Formula, Space group, Theory, Result
CuNiSr₂Sb₂, No. 187, HISS, elastic stiffness coefficient c33 81.16 GPa; elastic stiffness coefficient c44 30.50 GPa; Hill-averaged Poisson ratio 0.282; vL (polycrystal) 4.040 km s⁻¹; S-wave velocity of the polycrystalline material 2.226 km s⁻¹; Debye characteristic temperature from elastic data 250.3 K
Ni₂Ir₃La, No. 191, DFT (PBEsol), "elastic stiffness coefficient c33 370.7 GPa; elastic stiffness coefficient c44 101.2 GPa; Drude ħω_p (rms average over x, y and z) 4.719 eV; intraband plasma frequency ωp (E ∥ ab) 4.909 eV; c-axis Drude plasma frequency 4.314 eV; ρ0λ averaged over transport directions 9.495 10⁻¹⁶ Ω m²"
Ta2VC3, P4/nmm, hybrid DFT (HSE06), elastic stiffness coefficient c33 679.8 GPa; elastic stiffness coefficient c44 189.8 GPa; Hill-averaged Poisson ratio 0.215; vL (polycrystal) 7.366 km s⁻¹; S-wave velocity of the polycrystalline material 4.440 km s⁻¹; Debye characteristic temperature from elastic data 670.0 K
Mo₂CrTa₃, No. 123, DFT (PBEsol), elastic stiffness coefficient c33 399.3 GPa; elastic stiffness coefficient c44 53.53 GPa; Hill-averaged Poisson ratio 0.357; vL (polycrystal) 4.975 km s⁻¹; S-wave velocity of the polycrystalline material 2.343 km s⁻¹; Debye characteristic temperature from elastic data 313.6 K